* hydroxylated α-cristobalite SiO$_2$(101) (single silanols, 4.9 OH/nm²), reaction O-GeH3* + H2O → O-GeH2(OH)* + H2 (co-reactant's ligand exchange; following O-H* + Ge2H6 → O-GeH3* + GeH4; the grafted Ge is bonded to one O of the surface; GeH3 = germyl), 1.63 nm² cell: transition-state theory on RPBE//r2SCAN+rVV10 (remark: r2SCAN+rVV10 missed its lab check on barriers) log10 of the reaction rate per free site (s⁻¹) from the gas phase at 1 Torr and 100 °C -20.3, log10 of the reaction rate per free site (s⁻¹) from the gas phase at 1 Torr and 200 °C -16.1, log10 of the reaction rate per free site (s⁻¹) from the gas phase at 1 Torr and 300 °C -13.3, log10 of the reaction rate per free site (s⁻¹) from the gas phase at 1 Torr and 400 °C -11.4, log10 of the rate constant (s⁻¹) for reaction from the adsorbed state at 100 °C -13.0, log10 of the rate constant (s⁻¹) for reaction from the adsorbed state at 200 °C -8.1
* H-covered Si(111), reaction SnH4(g) + H* → SnH3* + H2(g) (exchange with a surface group; the molecule's Sn atom gives one of its own H atoms to the leaving group, and takes the surface's) at a surface Si atom, 1.15 nm² cell: transition-state theory on RPBE//r2SCAN+rVV10 (remark: not checked against measurements) log10 of the reaction rate per free site (s⁻¹) from the gas phase at 1 Torr and 400 °C -10.2, log10 of the reaction rate per free site (s⁻¹) from the gas phase at 1 Torr and 600 °C -6.7, log10 of the reaction rate per free site (s⁻¹) from the gas phase at 1 Torr and 800 °C -4.4, log10 of the reaction rate per free site (s⁻¹) from the gas phase at 1 Torr and 1000 °C -2.8